{"formula": "amorphous SiO₂ with 4.1 OH/nm²", "case": "reaction O-H* + GaMe3 → O-GaMe2* + CH4 (GaMe3 = trimethylgallium) at a full inhibitor layer of (dimethylamino)trimethylsilane (bound by SiMe3(NMe2) + H* → SiC3H9* + C2H7N; 2.8 per nm²), in-plane cell area 1.45 nm², pressure of the gas 10 Pa", "xc": "transition-state theory on optB88-vdW//r2SCAN+rVV10", "remark": "not checked against measurements; one patch of a glass that a learned potential made; the slab has a lower form; with estimated vibrations", "Arrhenius activation energy of the reaction from the adsorbed state (250 °C) [eV]": 1.58, "log10 of the rate constant of the reaction from the adsorbed state in s⁻¹ (250 °C)": -6.2, "log10 of the reverse rate constant in s⁻¹ (250 °C)": -6.5, "log10 of the reaction probability per collision (250 °C)": -16.8}
{"formula": "amorphous HfO₂ with 6.7 OH/nm²", "case": "reaction [C8H17S]* + HfCp(NMe2)3 → NMe2* + [C8H17S]Hf(C5H5)(NMe2)2 (HfCp(NMe2)3 = (cyclopentadienyl)tris(dimethylamido)hafnium) at a full inhibitor layer of 1-octanethiol (bound by OctSH + OH* → C8H17S* + H2O; 4.2 per nm²), in-plane cell area 1.19 nm², pressure of the gas 10 Pa", "xc": "transition-state theory on r2SCAN+rVV10", "remark": "not checked against measurements; from a constrained structure, not a true saddle; one patch of a glass that a learned potential made; with estimated vibrations", "Arrhenius activation energy of the reaction from the adsorbed state (250 °C) [eV]": 4.15, "log10 of the prefactor of the reaction from the adsorbed state in s⁻¹ (250 °C)": 8.1, "log10 of the rate constant of the reaction from the adsorbed state in s⁻¹ (250 °C)": -31.9, "log10 of the reaction probability per collision (250 °C)": -45.2}
{"formula": "W(110) (clean surface)", "case": "reaction [C4H9S]* + W(CO)6 → [C4H9S]W(CO)5* + CO at a full inhibitor layer of butanethiol (bound by BuSH → C4H9S* + ½ H2; 6.1 per nm²), in-plane cell area 1.48 nm², pressure of the gas 10 Pa", "xc": "transition-state theory on optB88-vdW//r2SCAN+rVV10", "remark": "not checked against measurements; a higher saddle may lie on the way; from a constrained structure, not a true saddle; the true top may be higher; with estimated vibrations", "Arrhenius activation energy of the reaction from the adsorbed state (250 °C) [eV]": 3.89, "log10 of the rate constant of the reaction from the adsorbed state in s⁻¹ (250 °C)": -28.8, "log10 of the reaction probability per collision (250 °C)": -42.1}
{"formula": "clean TiN(100)", "case": "reaction Ru(EtCp)(NC4H4) → C11H12NRu* + H* (by C-H scission, on the surface's metal atoms; Ru(EtCp)(NC4H4) = (ethylcyclopentadienyl)(pyrrolyl)ruthenium) at a full inhibitor layer of aniline (bound by aniline → C6H6N* + ½ H2; 4.5 per nm²), less one molecule per cell,, in-plane cell area 1.78 nm², pressure of the gas 10 Pa", "xc": "transition-state theory on r2SCAN+rVV10", "remark": "not checked against measurements; with estimated vibrations", "Arrhenius activation energy of the reaction from the adsorbed state (250 °C) [eV]": 0.94, "log10 of the prefactor of the reaction from the adsorbed state in s⁻¹ (250 °C)": 13.1, "log10 of the rate constant of the reaction from the adsorbed state in s⁻¹ (250 °C)": 4.1, "log10 of the reaction probability per collision (250 °C)": -9.0}
{"formula": "Cu(111) (clean surface)", "case": "reaction Hf(OiPr)4 → C12H27HfO4* + H* (by C-H scission; Hf(OiPr)4 = tetraisopropoxohafnium), in-plane cell area 1.48 nm², pressure of the gas 10 Pa", "xc": "transition-state theory on rev-vdW-DF2//r2SCAN+rVV10", "remark": "this method missed its lab check on sticking probabilities", "Arrhenius activation energy of the reaction from the adsorbed state (250 °C) [eV]": 0.84, "log10 of the rate constant of the reaction from the adsorbed state in s⁻¹ (250 °C)": 4.3, "log10 of the reverse rate constant in s⁻¹ (250 °C)": 9.9, "log10 of the reaction probability per collision (250 °C)": -2.4}